Simulation summary

K2CdSiS4 (space group I-42m)
functional: r2SCAN
directionally averaged hole effective mass (harmonic mean): 1.530 m_e

CuLi2IrH6 (space group P-3m1)
functional: r2SCAN
directionally averaged hole effective mass (harmonic mean): 0.808 m_e

MgZn4SSe4 (space group R3m), (10-10)-plane biaxial strain: -0.75%
functional: r2SCAN
directionally averaged hole effective mass (harmonic mean): 0.402 m_e
energy relative to the unstrained structure: 0.983 meV atom⁻¹
average in-plane stress (σ_xx + σ_yy)/2 (tensile > 0): -0.885 GPa

BeCdHgSe3 (space group P3m1), +0.5% biaxial strain in the (0001) plane
functional: MVS
directionally averaged hole effective mass (harmonic mean): 0.379 m_e

SiGeS4 (space group I-4), (100)-plane biaxial strain: -3%
functional: PBEsol
remark: doubtful
directionally averaged hole effective mass (harmonic mean): 0.957 m_e

K2Pt4SeS5 (space group Cm)
functional: PBEsol
remark: doubtful: two programs disagree under PBEsol
directionally averaged hole effective mass (harmonic mean): 1.531 m_e

Si5H10N2Te2 (space group C2/c), pressurized to 6 GPa
functional: r2SCAN+rVV10
directionally averaged hole effective mass (harmonic mean): 0.805 m_e

C12H10P2Te2 (space group P1)
functional: LDA
directionally averaged hole effective mass (harmonic mean): 0.954 m_e

Li2Bi2ZrO4Se2 (space group I4/mmm)
functional: r2SCAN+D3(BJ)
directionally averaged hole effective mass (harmonic mean): 0.663 m_e

Mg2GaAl3O8 (space group R3m)
functional: r2SCAN
remark: doubtful
directionally averaged hole effective mass (harmonic mean): 1.978 m_e

lanthanum lutetium oxide (LaLuO3) (space group P3m1)
functional: PBEsol
directionally averaged hole effective mass (harmonic mean): 1.148 m_e

Sn3S4Se2, two-dimensional (2D) nanosheet, +0.75% in-plane biaxial strain
functional: r2SCAN
directionally averaged hole effective mass (harmonic mean): 0.432 m_e
energy relative to the unstrained structure: 1.211 meV atom⁻¹
mean in-plane 2D stress (positive = tensile): 0.676 N/m

Hf2N2Se (space group Immm)
functional: optB86b-vdW
directionally averaged hole effective mass (harmonic mean): 0.371 m_e
G_VRH: 62.33 GPa
modulus of elasticity (Hill average): 161.9 GPa
ΔE (vs. P63/mmc phase): 72.63 meV atom⁻¹
Poisson's ratio (Voigt–Reuss–Hill average): 0.299

C4H4BI3N2 (space group P-1)
functional: LDA
remark: doubtful
directionally averaged hole effective mass (harmonic mean): 1.621 m_e

LaTaN2O (space group Fmmm)
functional: SCAN
directionally averaged hole effective mass (harmonic mean): 0.306 m_e

Sr2ZrSnO6 (space group P21/c)
functional: r2SCAN
remark: doubtful
directionally averaged hole effective mass (harmonic mean): 2.457 m_e

Be2Sn2P3Sb (space group C2)
functional: PBEsol
remark: doubtful: the gap is so narrow that the bands may be inverted
directionally averaged hole effective mass (harmonic mean): 0.161 m_e

HgAlInS2Te2 (space group C2)
functional: LDA
directionally averaged hole effective mass (harmonic mean): 0.261 m_e

CsB3S5 (space group P1), ε_[100] = +1.5%, uniaxial
functional: PBEsol
directionally averaged hole effective mass (harmonic mean): 1.856 m_e
energy relative to the unstrained structure: 0.808 meV atom⁻¹
applied uniaxial stress (σ > 0 for tension): 0.778 GPa

ZnSnAsP (space group I212121)
functional: OFR2
directionally averaged hole effective mass (harmonic mean): 0.100 m_e

Li2Ba2PBi (space group P-6m2)
functional: mBJ
directionally averaged hole effective mass (harmonic mean): 0.346 m_e

BeMnO2 (space group I-42d)
functional: r2SCAN
remark: not the ground state; doubtful
directionally averaged hole effective mass (harmonic mean): 2.817 m_e

Mg2HgZn2Te5 (space group R3m)
functional: r2SCAN
directionally averaged hole effective mass (harmonic mean): 0.267 m_e

C6H13ClN2 (space group Cmc21), pressurized to 2 GPa
functional: TASK
remark: doubtful
directionally averaged hole effective mass (harmonic mean): 6.181 m_e